CrRh₂Te₄ (space group C2/m) | r2SCAN meta-GGA | rms atomic displacement of chromium per Cartesian direction at 298 K 0.095 Å | rms atomic displacement of rhodium per Cartesian direction at 298 K 0.083 Å | rms atomic displacement of tellurium per Cartesian direction at 298 K 0.086 Å
Sr₂Mn₂O₅ (space group Pbam) | r²SCAN+U and HSE06 | high-frequency dielectric constant ε∞ 4.88 | ionic contribution to the dielectric constant 10.5 | refractive index 2.21 | optical birefringence 0.044 | electronic zero-frequency reflectivity R(0) 0.142 | electronic polarisability 15.3 Å³ per formula unit
gamma-Si₃N₄ | r2SCAN meta-GGA | frequency of the highest polar LO mode 1054 cm^-1
KFeF4 (space group Cmcm) | r²SCAN+U and HSE06 | ν of the strongest IR band 543 cm^-1 | maximum IR mode intensity 386 km/mol | total infrared intensity 1814 km/mol | frequency of the highest polar LO mode 635 cm^-1
Er₃CuGeS₇ (space group P6₃) | r2SCAN meta-GGA | rms atomic displacement of erbium per Cartesian direction at 0 K 0.036 Å | rms atomic displacement of copper per Cartesian direction at 0 K 0.050 Å | rms atomic displacement of germanium per Cartesian direction at 0 K 0.039 Å | rms atomic displacement of sulfur per Cartesian direction at 0 K 0.050 Å
TiNb₃O₆ (space group R-3) | r²SCAN+U | highest phonon frequency ω_max 753 cm^-1 | highest zone-center longitudinal optical phonon frequency 753 cm^-1 | centroid of the phonon DOS 368 cm^-1 | Debye temperature from the mean lattice vibrational frequency 706 K | widest phononic band gap 38 cm^-1 | E_ZPE 68.4 meV per atom
Sb₂S₃ (space group C2/m), valence-band holes | HSE06+SOC | absolute Seebeck coefficient S(T = 600 K) at doping level N = 1e+18 cm⁻³ 628 μV K⁻¹ | absolute Seebeck coefficient S(T = 600 K) at doping level N = 1e+19 cm⁻³ 431 μV K⁻¹ | absolute Seebeck coefficient S(T = 600 K) at doping level N = 1e+20 cm⁻³ 240 μV K⁻¹ | absolute Seebeck coefficient S(T = 600 K) at doping level N = 1e+21 cm⁻³ 94 μV K⁻¹
BaAgAuGeS4 (space group C2) | r²SCAN and r²SCAN+rVV10 (remark: signs depend on the cell's orientation) | lattice contribution to the linear electro-optic coefficient r43 2.48 pm/V | lattice contribution to the linear electro-optic coefficient r61 -4.36 pm/V | lattice contribution to the linear electro-optic coefficient r32 1.09 pm/V | lattice contribution to the linear electro-optic coefficient r22 0.70 pm/V | lattice contribution to the linear electro-optic coefficient r12 -1.12 pm/V | lattice contribution to the linear electro-optic coefficient r41 -1.07 pm/V
SrCaZnSb₂ (space group Cmc2₁) | r²SCAN+rVV10 and r²SCAN | elastic constant C11 99.3 GPa | elastic constant C12 35.9 GPa | elastic constant C13 25.0 GPa | elastic constant C22 78.8 GPa | elastic constant C23 19.6 GPa | elastic constant C33 57.0 GPa
CdI2-type SiS₂, valence-band holes | HSE06+SOC | peak τ-scaled power factor σS²/τ at room temperature 70 ×10¹⁰ W/(m K² s) | peak τ-scaled power factor σS²/τ at 600 K 130 ×10¹⁰ W/(m K² s) | peak τ-scaled power factor σS²/τ at 900 K 170 ×10¹⁰ W/(m K² s)
Ba3Sc2S6 (space group I4/mmm) | r²SCAN+SOC | a-axis electrical conductivity per relaxation time σ/τ of the undoped material at 900 K 0.0022 ×10¹⁸ per Ω m s | undoped electrical conductivity over relaxation time along the c axis at 900 K 7.1e-06 ×10¹⁸ per Ω m s
Mg₃ZnSe₄ (space group P-43m), valence-band holes | r²SCAN+SOC | absolute Seebeck coefficient S(T = 900 K) at doping level N = 1e+18 cm⁻³ 748 μV K⁻¹ | absolute Seebeck coefficient S(T = 900 K) at doping level N = 1e+19 cm⁻³ 550 μV K⁻¹ | absolute Seebeck coefficient S(T = 900 K) at doping level N = 1e+20 cm⁻³ 354 μV K⁻¹ | absolute Seebeck coefficient S(T = 900 K) at doping level N = 1e+21 cm⁻³ 176 μV K⁻¹
β-Li₃TaO₄ | r2SCAN meta-GGA | average linear coefficient of thermal expansion (CTE) at 100 K 7.3 10⁻⁶/K | average linear coefficient of thermal expansion (CTE) at 200 K 15.5 10⁻⁶/K | average linear coefficient of thermal expansion (CTE) at room temperature 18.9 10⁻⁶/K | average linear coefficient of thermal expansion (CTE) at 400 K 20.0 10⁻⁶/K | average linear coefficient of thermal expansion (CTE) at 500 K 21.0 10⁻⁶/K
Y₄Te₃Se₄ (space group C2/m), valence-band holes | HSE06+SOC | absolute Seebeck coefficient S(T = 300 K) at doping level N = 1e+18 cm⁻³ 582 μV K⁻¹ | absolute Seebeck coefficient S(T = 300 K) at doping level N = 1e+19 cm⁻³ 386 μV K⁻¹ | absolute Seebeck coefficient S(T = 300 K) at doping level N = 1e+20 cm⁻³ 207 μV K⁻¹ | absolute Seebeck coefficient S(T = 300 K) at doping level N = 1e+21 cm⁻³ 79 μV K⁻¹
KZnSb (space group P6₃/mmc) | r²SCAN+rVV10 | highest phonon frequency ω_max 229 cm^-1 | highest zone-center longitudinal optical phonon frequency 229 cm^-1 | centroid of the phonon DOS 117 cm^-1 | Debye temperature from the mean lattice vibrational frequency 224 K | widest phononic band gap 26 cm^-1 | E_ZPE 21.7 meV per atom
Y₂CBr₂ (space group R-3m), absolute temperature 600 K | r²SCAN+rVV10 | median group velocity of heat-carrying phonons along the direction of highest thermal conductivity 2.2 km s⁻¹ | median lifetime of heat-carrying phonons along the direction of highest thermal conductivity 5.2 ps